r2SCAN on HSE06 geometries run on sapphire (Al2O3), C_Al-Ca_Al, charge -3, spin 1/2, about C1 symmetry, nucleus: Al with 6 O at 1.81 to 2.04 Å, 2.78 Å from the atom with the most spin (remark: the isotropic part lacks core polarization) finished: isotropic ²⁷Al hyperfine coupling a = 42.2 MHz, axial ²⁷Al hyperfine coupling b (A∥ = a + 2b) = 2.95 MHz
r2SCAN on HSE06 geometries run on wurtzite AlN (P63mc), Na on Al's site, charge 0, spin 1, about Cs symmetry, nucleus: Al with 4 N at 1.87 to 1.88 Å, 1.88 Å from the atom with the most spin, mean of 2 alike (remark: the isotropic part lacks core polarization) finished: isotropic ²⁷Al hyperfine coupling a = -14.1 MHz, axial ²⁷Al hyperfine coupling b (A∥ = a + 2b) = 0.37 MHz